formula, space group, system, functional, remark, substitutional energy [eV]
hexagonal perovskite Nb4Ba5O15, -, "Re_Nb defect (6-fold site), 1 out of 4", MACE-MPA-0 (machine-learned potential), -, 4.20
indium sesquitelluride (In2Te3), "Cm, monoclinic", "Se_Te defect (3-fold site), 1 out of 21", HSE06, doubtful: it includes the strain energy of another functional's geometry, -0.28
gamma-pentaniobium trisilicide, -, "Mn_Nb defect (8-fold site), 1 out of 20", HSE06, -, 1.22
ordered SnS1.5Te0.5, "P1, triclinic", "Se_Te defect (site 1 of 2), 1 out of 4", LDA, doubtful: it includes the strain energy of another functional's geometry, -0.44
Zr3GeO8, "I-42m, tetragonal", "Na_Zr defect (8-fold site), 1 out of 6", mBEEF, doubtful: it includes the strain energy of another functional's geometry, 12.01
Al2Cu9Sr3, "C2/m, monoclinic", "Zn_Cu defect (4-fold site), 1 out of 18", HSE06, -, -0.21
carborundum (SiC), "P3m1, trigonal", "N_C defect (site 5 of 5), 1 out of 20", LDA, doubtful: it includes the strain energy of another functional's geometry, -0.83
AlGa2InIrCa, "Pmma, orthorhombic", "Na_Ca defect, 1 out of 4", PET-OMAD-S (machine-learned potential), -, 1.43
BiAg4Sb, "F-43m, cubic", "Ge_Bi defect, 1 out of 4", PET-OMat-S (machine-learned potential), -, 0.46
WHfO5, "Cc, monoclinic", "Ta_W defect, 1 out of 4", PBEsol, -, -0.66
Nb2V3Al, R-3m, "Hf substituting for V, 1 in 12", PBEsol, -, 0.84
In2Na2GeSe6, "Cc, monoclinic", "Al_Ge defect, 1 out of 4", r²SCAN, doubtful: it includes the strain energy of another functional's geometry, -0.58